Crystal & Symmetry & Case & Functional & Remark & γ_surf [J m⁻²] \\
\hline
L12 Pt3Sn & Pm-3m & (111) surface, 11.6 Å film & PBEsol & - & 1.49 \\
Ti3MoCu2 & P4/mmm & (110) surface, 6.7 Å film & r²SCAN & - & 2.11 \\
Pt2AuAg3 & P-3m1 & (0001) surface, 21.2 Å film & r²SCAN & - & 1.05 \\
Y3Zn2Ga & P-3m1 & (11-20) surface, 10.0 Å film & SOGGA & doubtful: it includes the strain energy of another functional's geometry & 1.27 \\
Co2PdSi2 & P4/mbm & (100) surface, 9.9 Å film & WC & doubtful: it includes the strain energy of another functional's geometry & 2.44 \\
(010)-oriented ZrMg₂O₄ surface & C2/m, no. 12 & 8.3 Å film & optB86b-vdW & doubtful: it includes the strain energy of another functional's geometry & 1.63 \\
(112̄0)-oriented TlLiKSb surface & R3m, no. 160 & 9.4 Å film & N12 & doubtful: it includes the strain energy of another functional's geometry & 0.30 \\
(001)-oriented Hf₄ScN₄ surface & I4/m, no. 87 & 9.0 Å film & BLYP & doubtful: it includes the strain energy of another functional's geometry & 1.21 \\
(100)-oriented Ni₄Co₃V surface & I4/mmm, no. 139 & 8.6 Å film & r²SCAN & doubtful & 2.56 \\
VHf3NbC5 & Imm2 & (010) surface, 9.0 Å film & PET-MAD-S 1.6 (machine-learned potential) & - & 1.71 \\
(001)-oriented BiCuO₃ surface & P2₁/c, no. 14 & 8.4 Å film & MACE-MPA-0 (machine-learned potential) & - & 0.29 \\
(010)-oriented Bi₂ScS₄Cl surface & C2/m, no. 12 & 9.8 Å film & r2SCAN+D3(BJ)-ATM & doubtful: it includes the strain energy of another functional's geometry & 0.76 \\
(001)-oriented MoSc₂O₆ surface & P4₂/mnm, no. 136 & 4.6 Å film & MACE-MPA-0 (machine-learned potential) & - & 1.47 \\
(110)-oriented GaSrP surface & Pnma, no. 62 & 7.7 Å film & HSE06 & doubtful: it includes the strain energy of another functional's geometry & 0.79 \\
(112̄0)-oriented ordered Ba₀.₅Ca₀.₅PtGa surface & P3̄m1, no. 164 & 4.4 Å film & HSE06 & doubtful: it includes the strain energy of another functional's geometry & 0.70 \\
Ti4Co3 & P63/m & (0001) surface, 4.2 Å film & PBEsol & - & 2.17 \\
(100)-oriented AgMoZr₆ surface & C2/m, no. 12 & 7.0 Å film & PET-OMat-S (machine-learned potential) & - & 1.45 \\
TiNb4 & C2/m & (100) surface, 6.7 Å film & HSE06 & doubtful: it includes the strain energy of another functional's geometry & 2.57 \\
Rh2InSn & I4/mmm & (100) surface, 6.5 Å film & rev-vdW-DF2 & doubtful: it includes the strain energy of another functional's geometry & 1.16 \\
(110)-oriented VZr₂N₂ surface & C2/m, no. 12 & 8.2 Å film & PBEsol & - & 2.82 \\
(100)-oriented ordered InP₀.₅As₀.₅ surface & Pca2₁, no. 29 & 3.6 Å film & PET-OMAD-S (machine-learned potential) & - & 0.39 \\
FeCo2Se4 & C2/m & (001) surface, 5.3 Å film & PBEsol & - & 1.00 \\
(110)-oriented ZnAgGd₂ surface & P4/mmm, no. 123 & 5.1 Å film & HSE06 & doubtful: it includes the strain energy of another functional's geometry & 1.00 \\
IrRhNi2 & I-4m2 & (100) surface, 7.2 Å film & LDA & doubtful: it includes the strain energy of another functional's geometry & 3.04 \\
(001)-oriented BiPtCuS₃ surface & P2₁2₁2₁, no. 19 & 6.2 Å film & PET-OMat-S (machine-learned potential) & - & 0.25 \\
(001)-oriented Zn₅Cu₄Ba₂ surface & C2/m, no. 12 & 12.4 Å film & PBEsol & - & 0.83 \\
(100)-oriented Ga₂AuPdCa surface & P4/nmm, no. 129 & 8.4 Å film & r²SCAN & - & 1.06 \\
(100)-oriented Al₂BaGe₂ surface & I4/mmm, no. 139 & 8.5 Å film & vdW-DF-cx & doubtful: it includes the strain energy of another functional's geometry & 0.94 \\
InGaAl3P5 & Imm2 & (010) surface, 7.8 Å film & optB88-vdW & doubtful: it includes the strain energy of another functional's geometry & 0.99 \\
NaCrSe2 & R3m & (11-20) surface, 5.6 Å film & rMS-RPBEl & doubtful: it includes the strain energy of another functional's geometry & 0.61 \\
(101̄0)-oriented SnSc₂N surface & P6₃/mmc, no. 194 & 14.1 Å film & optB88-vdW & doubtful: it includes the strain energy of another functional's geometry & 1.84 \\
(112̄0)-oriented Cd₂MgSTe₂ surface & P3m1, no. 156 & 8.8 Å film & r2SCAN+D4 & - & 0.36 \\